DFT results

formula; space group; case; theory; remark; result
CuCo3O; Pm-3m; -; PET-OMat-S (machine-learned potential); -; "shear modulus (VRH average) 24.58 GPa; modulus of elasticity (Hill average) 67.02 GPa; c11 129.6 GPa; c12 57.79 GPa; c44 18.99 GPa; Hill-averaged Poisson ratio 0.363"
NiAl8MoTa2; P3m1; -; PET-OMat-S (machine-learned potential); -; "shear modulus (VRH average) 73.21 GPa; modulus of elasticity (Hill average) 185.8 GPa; c11 241.9 GPa; c12 69.84 GPa; c13 80.19 GPa; c33 264.0 GPa"
NbTa2HfC3; R3m; -; SevenNet-l3i5 (machine-learned potential); -; "shear modulus (VRH average) 106.2 GPa; modulus of elasticity (Hill average) 277.5 GPa; c11 397.6 GPa; c12 165.5 GPa; c13 159.1 GPa; c33 385.2 GPa"
Rb3CrH6; Fm-3m; -; DFT (LDA); -; "shear modulus (VRH average) 17.57 GPa; modulus of elasticity (Hill average) 43.85 GPa; c11 62.20 GPa; c12 12.39 GPa; c44 13.86 GPa; largest local magnetic moment (spin contribution) 2.587 μB"
Al3Co3Nb2; P4mm; -; MACE-MPA-0 (machine-learned potential); -; "shear modulus (VRH average) 74.97 GPa; modulus of elasticity (Hill average) 194.0 GPa; c11 225.5 GPa; c12 127.1 GPa; c13 126.6 GPa; c33 203.3 GPa"
Sc3S4; I-43d; -; MACE-MPA-0 (machine-learned potential); -; "shear modulus (VRH average) 24.60 GPa; modulus of elasticity (Hill average) 67.23 GPa; c11 148.1 GPa; c12 51.79 GPa; c44 15.14 GPa; Hill-averaged Poisson ratio 0.366"
HgAu2SiSSe3; Cm; -; PET-MAD-S 1.6 (machine-learned potential); -; "shear modulus (VRH average) 10.76 GPa; modulus of elasticity (Hill average) 27.92 GPa; Hill-averaged Poisson ratio 0.298; vL (polycrystal) 2.243 km/s; transverse sound velocity vt of the polycrystalline aggregate 1.204 km/s; elastic-constant Debye temperature TD 137.0 K"
Al6Zn6ScY2; Fmmm; -; PET-OMat-S (machine-learned potential); -; "shear modulus (VRH average) 42.15 GPa; modulus of elasticity (Hill average) 107.6 GPa; Hill-averaged Poisson ratio 0.276; vL (polycrystal) 5.372 km/s; transverse sound velocity vt of the polycrystalline aggregate 2.988 km/s; elastic-constant Debye temperature TD 376.5 K"
Nb8Ni3Ru; C2/m; -; MACE-MPA-0 (machine-learned potential); -; "shear modulus (VRH average) 47.45 GPa; modulus of elasticity (Hill average) 131.7 GPa; Hill-averaged Poisson ratio 0.388; vL (polycrystal) 5.416 km/s; transverse sound velocity vt of the polycrystalline aggregate 2.318 km/s; elastic-constant Debye temperature TD 309.6 K"
CuAg7; I4/mmm; -; GFN1-xTB (tight binding); -; "shear modulus (VRH average) 22.38 GPa; modulus of elasticity (Hill average) 62.86 GPa; c11 128.7 GPa; c12 100.8 GPa; c13 99.34 GPa; c33 131.3 GPa"
Ag3PTe4; P-43m; -; MACE-MPA-0 (machine-learned potential); -; "shear modulus (VRH average) 9.15 GPa; modulus of elasticity (Hill average) 25.13 GPa; c11 40.78 GPa; c12 29.16 GPa; c44 12.41 GPa; Hill-averaged Poisson ratio 0.373"
CuNi2Au4Co; P4mm; -; EAM (force field); -; "shear modulus (VRH average) 38.53 GPa; modulus of elasticity (Hill average) 106.2 GPa; c11 210.5 GPa; c12 108.7 GPa; c13 134.6 GPa; c33 146.0 GPa"
VMg2PN4; Fmm2; -; MACE-MPA-0 (machine-learned potential); -; "shear modulus (VRH average) 63.35 GPa; modulus of elasticity (Hill average) 165.8 GPa; highest zone-center phonon frequency of the computed cell 737.4 1/cm; Hill-averaged Poisson ratio 0.309; vL (polycrystal) 8.250 km/s; transverse sound velocity vt of the polycrystalline aggregate 4.338 km/s"
MnScSi; Pnma; -; PET-OMat-S (machine-learned potential); -; "shear modulus (VRH average) 67.47 GPa; modulus of elasticity (Hill average) 168.4 GPa; Hill-averaged Poisson ratio 0.248; vL (polycrystal) 6.676 km/s; transverse sound velocity vt of the polycrystalline aggregate 3.866 km/s; elastic-constant Debye temperature TD 510.3 K"
PdErAs2; P4/nmm; in the unit cell of UPdAs2; PET-OMat-S (machine-learned potential); -; "shear modulus (VRH average) 43.05 GPa; modulus of elasticity (Hill average) 113.0 GPa; c11 150.1 GPa; c12 76.20 GPa; c13 81.45 GPa; c33 129.7 GPa"
ZnCd2Mg2Te5; Imm2; -; PET-OMat-S (machine-learned potential); -; "shear modulus (VRH average) 14.00 GPa; modulus of elasticity (Hill average) 37.17 GPa; Hill-averaged Poisson ratio 0.328; vL (polycrystal) 3.394 km/s; transverse sound velocity vt of the polycrystalline aggregate 1.718 km/s; elastic-constant Debye temperature TD 176.7 K"
Al10Cu2MoW3; P4/mmm; -; PET-OMat-S (machine-learned potential); -; "shear modulus (VRH average) 103.2 GPa; modulus of elasticity (Hill average) 250.7 GPa; c11 340.1 GPa; c12 36.77 GPa; c13 71.88 GPa; c33 276.9 GPa"
Mo5Ti2; R-3m; -; MACE-MPA-0 (machine-learned potential); -; "shear modulus (VRH average) 82.92 GPa; modulus of elasticity (Hill average) 221.4 GPa; c11 324.1 GPa; c12 154.4 GPa; c13 185.7 GPa; c33 315.9 GPa"
Al3Cu2Co; P4/mmm; -; SevenNet-0 (machine-learned potential); doubtful: it relaxed to a cell whose proportions differ from the given one's by over 8%; "shear modulus (VRH average) 24.36 GPa; modulus of elasticity (Hill average) 68.47 GPa; c11 160.3 GPa; c12 114.2 GPa; c13 113.7 GPa; c33 116.3 GPa"
Ni3Fe4Co2; C2/m; -; PET-OMat-S (machine-learned potential); -; "shear modulus (VRH average) 62.62 GPa; modulus of elasticity (Hill average) 161.3 GPa; Hill-averaged Poisson ratio 0.287; vL (polycrystal) 4.960 km/s; transverse sound velocity vt of the polycrystalline aggregate 2.708 km/s; elastic-constant Debye temperature TD 402.2 K"
ZnFe6Si; P-6m2; -; PET-OMat-S (machine-learned potential); -; "shear modulus (VRH average) 52.07 GPa; modulus of elasticity (Hill average) 139.7 GPa; c11 224.6 GPa; c12 143.3 GPa; c13 76.43 GPa; c33 281.8 GPa"
PtSn4; P3121; -; PET-OMat-S (machine-learned potential); -; "shear modulus (VRH average) 19.55 GPa; modulus of elasticity (Hill average) 52.89 GPa; c11 81.50 GPa; c12 49.36 GPa; c13 46.05 GPa; c33 92.39 GPa"
ZrPt2Cu; I4/mmm; -; EAM (force field); doubtful: it relaxed to a cell whose proportions differ from the given one's by over 8%; "shear modulus (VRH average) 31.32 GPa; modulus of elasticity (Hill average) 88.31 GPa; c11 198.2 GPa; c12 180.7 GPa; c13 144.9 GPa; c33 167.3 GPa"
Tl2BaPb2Te4; C2/m; -; PET-OMat-S (machine-learned potential); -; "shear modulus (VRH average) 6.97 GPa; modulus of elasticity (Hill average) 18.37 GPa; Hill-averaged Poisson ratio 0.318; vL (polycrystal) 1.944 km/s; transverse sound velocity vt of the polycrystalline aggregate 1.004 km/s; elastic-constant Debye temperature TD 98.48 K"